{"compound": "monoclinic hafnium oxide", "system": "substitutional Ca impurity at the Hf site next to a substitutional Ta impurity at the Hf site, charge 0, spin 1/2, about C1 symmetry, nucleus: Ca with 7 O at 2.25 to 2.37 Å, part of the defect, 2.35 Å from the atom with the most spin", "method": "HSE06 hybrid DFT", "remark": "this charge is never the stable one; the isotropic part lacks core polarization", "smallest-magnitude principal value of the ⁴³Ca hyperfine tensor [MHz]": -7.35, "⁴³Ca principal hyperfine constant A_2 (middle in magnitude) [MHz]": -7.35, "⁴³Ca principal hyperfine constant A_3 (largest in magnitude) [MHz]": -14.8}
{"compound": "monoclinic zirconia", "system": "substitutional Ta impurity at the Zr site next to the H interstitial, charge -1, spin 1/2, about C1 symmetry, nucleus: Zr with 7 O at 2.07 to 2.26 Å, 3.53 Å from the atom with the most spin", "method": "HSE06 hybrid DFT", "spin density integrated over the atom's Voronoi cell [electrons]": 0.008, "s-orbital spin population in the atom's PAW sphere [electrons]": 0.001, "d-projected spin magnetization within the atom's PAW sphere [electrons]": 0.006}